| crystal | space group | system | theory | remark | result |
|---|---|---|---|---|---|
| NbNiSi2 | P4/nmm | neutral V(Si) (8-fold site), 32-atom host supercell | r2SCAN | doubtful | net spin moment of the cell 4.75 μB |
| HfSnS4 | P-3m1 | Al(Sn), 25% Al doping | r2SCAN+rVV10 | doubtful: the moment doesn't fit the electron count, so bands are partly filled on this k-mesh | net spin moment of the cell 0.510 μB; largest spin moment on one atom 0.172 μB |
| Sc4HfTiO10 | Cm | neutral V(Sc) (site 3 of 4), 48-atom host supercell | BEEF-vdW | - | net spin moment of the cell 2.999 μB; largest spin moment on one atom 0.592 μB |
| CaY2ZrO6 | R3 | Cd(Y) (site 2 of 2), 1 in every 8 substituted | PBEsol | - | net spin moment of the cell 0.998 μB; largest spin moment on one atom 0.140 μB |
| tetragonal HfO2 | - | vanadium-for-Hf substitution, 25% V doping | PBEsol | - | net spin moment of the cell 1 μB; largest spin moment on one atom 0.773 μB |
| BaMnP2O7 | P-1 | neutral P-on-Mn antisite, 44-atom cell | r2SCAN | - | net spin moment of the cell 16 μB; largest spin moment on one atom 4.373 μB |
| Mg2CdZn2O5 | I-4m2 | Au(Mg), 1 in every 10 substituted | r2SCAN | - | net spin moment of the cell 1 μB; largest spin moment on one atom 0.211 μB |
| MgMoN2 | P63/mmc | Na substituting for Mo, 1 in 8 | r2SCAN | doubtful: the moment doesn't fit the electron count, so bands are partly filled on this k-mesh | net spin moment of the cell 1.344 μB; largest spin moment on one atom 0.235 μB |
| AsOF | Cc | Si(As), 1 in every 12 substituted | r2SCAN+rVV10 | - | net spin moment of the cell 1 μB |
| wurtzite MgTe | P63mc | Ge substituting for Te, 1 in 18 | PBEsol | - | net spin moment of the cell 2 μB; largest spin moment on one atom 0.655 μB |
| MgZn2WO6 | R3 | neutral H(i), 40-atom host supercell | optB88-vdW | doubtful: a missing or small moment may come from starting with too little spin, or none | net spin moment of the cell 0.002 μB; largest spin moment on one atom 0.000 μB |
| periclase (MgO) | - | vanadium-for-Mg substitution, 1 in every 27 substituted | PBEsol | - | net spin moment of the cell 3 μB; largest spin moment on one atom 2.281 μB |
| AgMnInTe3 | P1 | I(Te) (next to 1 Ag, 1 In and 2 Mn), 1 in every 18 substituted | r2SCAN | - | net spin moment of the cell 0.904 μB; largest spin moment on one atom 4.485 μB |
| SrCr4Se8 | R-3m | Ta(Cr) (site 1 of 2), 1 in every 8 substituted | HSE06 | - | net spin moment of the cell 19.62 μB; largest spin moment on one atom 3.041 μB |
| RbK2Bi | Fm-3m | neutral V(Rb), 32-atom host supercell | r2SCAN+D3(BJ) | - | net spin moment of the cell 1 μB; largest spin moment on one atom 0.134 μB |
| CdI2-type NiO2 | - | Na(Ni), 1 in every 9 substituted | LDA | - | net spin moment of the cell 2.953 μB; largest spin moment on one atom 0.310 μB |
| In4Al4PAs7 | R3m | neutral V(In) (site 1 of 4), 48-atom host supercell | r2SCAN | doubtful | net spin moment of the cell 0.989 μB |
| RbBrF2 | P63/mmc | Se(Br), 1 in every 8 substituted | PBEsol | - | net spin moment of the cell 1.002 μB; largest spin moment on one atom 0.491 μB |
| Sr3SiO5 | P4/ncc | Bi substituting for Sr (6-fold site), 1 in 12 | PBEsol+D3(BJ) | - | net spin moment of the cell 0.997 μB; largest spin moment on one atom 0.376 μB |
| Rb2TeN2 | C2/c | neutral V(Rb), 30-atom host supercell | PBEsol | - | net spin moment of the cell 1 μB; largest spin moment on one atom 0.173 μB |
| Rb3TaS2Se2 | Fmm2 | As(S), 25% As doping | r2SCAN+rVV10 | - | net spin moment of the cell 1 μB; largest spin moment on one atom 0.375 μB |
| ordered inverse spinel Zn2TiO4 | - | As(Zn) (6-fold site), 1 in every 8 substituted | r2SCAN+D3(BJ)-ATM | - | net spin moment of the cell 1 μB; largest spin moment on one atom 0.416 μB |
| CsCl2 | I4/mmm | neutral H(i), 30-atom host supercell | EV93 | - | net spin moment of the cell 1 μB |
| CdI2-type SiS2 | P-3m1 | Mn(Si), 1 in every 9 substituted | SCAN | - | net spin moment of the cell 3 μB; largest spin moment on one atom 3.058 μB |